| Compound | Space group | Method | Result | experiment |
|---|---|---|---|---|
| trigonal LiAl$_7$O$_2$N$_6$ | P$\bar{3}$m1 | r2SCAN meta-GGA | density 3.23 g/cm³; energy above competing phases 113 meV/atom; cohesive energy 5.67 eV/atom | - |
| Ca2PtZn2As3 | P63/mmc | r2SCAN meta-GGA | density 6.19 g/cm³; energy above competing phases 28 meV/atom; cohesive energy 3.58 eV/atom; states at Fermi level 0.23 per eV per atom | - |
| monoclinic BC$_2$N | Cm | r2SCAN meta-GGA | density 2.19 g/cm³; energy above competing phases 178 meV/atom; cohesive energy 7.06 eV/atom | - |
| Nb2O5 | Pnma | r2SCAN meta-GGA | density 3.53 g/cm³; cohesive energy 6.70 eV/atom | Nb2O5 (phase not stated): density = 4.47 g/cm³ (given as specific gravity), cohesive energy = 6.85 eV per atom (atomization enthalpy at 298 K, from measured heats, thermochemical cycle) |
| Mg2ScSbN4 | C2/c | r2SCAN+rVV10 | density 5.22 g/cm³; energy above competing phases 28 meV/atom; cohesive energy 4.72 eV/atom | - |
| KNi34Zn23GaGe5 | Cmmm | r2SCAN meta-GGA | density 8.69 g/cm³; cohesive energy 3.53 eV/atom; states at Fermi level 0.426 per eV per atom | - |
| monoclinic SnGe$_2$O$_6$ | C2/c | r2SCAN meta-GGA | density 5.00 g/cm³; cohesive energy 4.88 eV/atom | - |
| cubic strontium aluminum oxide (Sr$_4$Al$_6$O$_{13}$) | I$\bar{4}$3m | r2SCAN meta-GGA | density 3.21 g/cm³; energy above competing phases 40 meV/atom; cohesive energy 6.12 eV/atom | - |
| OsGe | P213 | r2SCAN meta-GGA | density 14.81 g/cm³; energy above competing phases 170 meV/atom; cohesive energy 5.88 eV/atom | - |
| orthorhombic Mg-Rh-Sn compound MgRhSn$_2$ | Cmcm | r2SCAN meta-GGA | density 7.44 g/cm³; energy above competing phases -4 meV/atom; cohesive energy 3.82 eV/atom; states at Fermi level 0.32 per eV per atom | - |
| tetragonal lanthanum platinum nitride (LaPtN) | I4/mmm | r2SCAN+rVV10 | density 10.53 g/cm³; energy above competing phases 112 meV/atom; cohesive energy 6.21 eV/atom; states at Fermi level 0.06 per eV per atom | - |
| CaSb2O6 | P63/mcm | r2SCAN meta-GGA | density 5.14 g/cm³; energy above competing phases 18 meV/atom; cohesive energy 4.74 eV/atom | - |
| monoclinic barium strontium germanide (Ba$_3$Sr$_4$Ge$_{13}$) | P2$_1$/m | r2SCAN meta-GGA | density 5.27 g/cm³; energy above competing phases 23 meV/atom; cohesive energy 3.78 eV/atom; states at Fermi level 0.11 per eV per atom | - |
| rhombohedral gallium titanium nitride (Ga$_2$Ti$_4$N$_3$) | R$\bar{3}$m | r2SCAN meta-GGA | density 5.71 g/cm³; cohesive energy 5.73 eV/atom; states at Fermi level 0.325 per eV per atom | - |
| cubic Ru-Zr-Al compound Ru$_2$ZrAl | Fm$\bar{3}$m | r2SCAN meta-GGA | density 8.69 g/cm³; cohesive energy 6.21 eV/atom; states at Fermi level 0.822 per eV per atom | - |
| tetragonal sodium mercury telluride (Na$_4$HgTe$_2$) | P4/mmm | r2SCAN+rVV10 | density 4.47 g/cm³; energy above competing phases 49 meV/atom; cohesive energy 2.37 eV/atom | - |
| rhombohedral RbPb$_{26}$Se$_{26}$F | R3m | HSEsol | density 8.18 g/cm³; energy above competing phases 19 meV/atom | - |
| triclinic gadolinium yttrium copper oxide (Gd$_{12}$YCu$_3$O$_{24}$) | P$\bar{1}$ | HSE06 hybrid DFT | density 7.67 g/cm³; energy above competing phases 81 meV/atom | - |
| tetragonal titanium iridium oxide (Ti$_2$IrO$_6$) | P4$_2$/mnm | r2SCAN meta-GGA | density 6.71 g/cm³; energy above competing phases 84 meV/atom; cohesive energy 6.18 eV/atom | - |
| Li6InN3 | P63/m | r2SCAN meta-GGA | density 2.88 g/cm³; cohesive energy 2.85 eV/atom | - |
| ErNi4P2 | P42/mnm, #136 | r2SCAN meta-GGA | density 8.78 g/cm³; energy above competing phases -1 meV/atom; states at Fermi level 0.69 per eV per atom | - |
| cubic magnesium zinc telluride (Mg$_3$ZnTe$_4$) | P$\bar{4}$3m | r2SCAN+rVV10 | density 4.20 g/cm³; energy above competing phases 15 meV/atom; cohesive energy 3.02 eV/atom | - |
| monoclinic Ba-La-Y-Pd compound Ba$_2$LaYPd$_4$ | Pm | r2SCAN meta-GGA | density 7.07 g/cm³; energy above competing phases 14 meV/atom; cohesive energy 4.29 eV/atom; states at Fermi level 0.62 per eV per atom | - |
| tetragonal barium zirconium phosphide (BaZrP$_2$) | P4/nmm | r2SCAN meta-GGA | density 4.19 g/cm³; energy above competing phases 48 meV/atom; cohesive energy 4.97 eV/atom; states at Fermi level 0.05 per eV per atom | - |
| orthorhombic hafnium niobium rhenium boride (HfNb$_3$Re$_2$B$_4$) | Amm2 | r2SCAN meta-GGA | density 11.87 g/cm³; energy above competing phases -8 meV/atom; cohesive energy 7.32 eV/atom; states at Fermi level 0.28 per eV per atom | - |
| hexagonal thallium magnesium rhodium oxide (Tl$_2$MgRh$_3$O$_8$) | P6$_3$/mmc | r2SCAN meta-GGA | density 7.32 g/cm³; energy above competing phases 62 meV/atom; cohesive energy 4.35 eV/atom; states at Fermi level 0.19 per eV per atom | - |
| hexagonal CsTi$_9$AlSn$_2$Sb$_4$ | P$\bar{6}$m2 | r2SCAN+rVV10 | density 5.51 g/cm³; energy above competing phases 196 meV/atom; cohesive energy 4.30 eV/atom; states at Fermi level 0.70 per eV per atom | - |
| tetragonal silver gallium selenide (AgGa$_5$Se$_8$) | I$\bar{4}$ | r2SCAN+rVV10 | density 5.29 g/cm³; cohesive energy 3.48 eV/atom | - |
| orthorhombic mercury zinc beryllium telluride (HgZnBeTe$_3$) | C222$_1$ | r2SCAN+rVV10 | density 6.53 g/cm³; energy above competing phases 13 meV/atom; cohesive energy 2.68 eV/atom | - |
| monoclinic iridium palladium antimonide (IrPd$_4$Sb$_5$) | C2/c | r2SCAN meta-GGA | density 9.98 g/cm³; energy above competing phases 43 meV/atom; cohesive energy 4.00 eV/atom; states at Fermi level 0.48 per eV per atom | - |
| hexagonal tantalum gold carbide (Ta$_3$AuC$_2$) | P6$_3$/mmc | GGA-PBEsol | density 15.78 g/cm³; energy above competing phases 38 meV/atom; states at Fermi level 0.35 per eV per atom | - |
| orthorhombic Be$_2$AsN$_3$ | Cmc2$_1$ | r2SCAN meta-GGA | density 4.35 g/cm³; energy above competing phases -9 meV/atom; cohesive energy 4.83 eV/atom | - |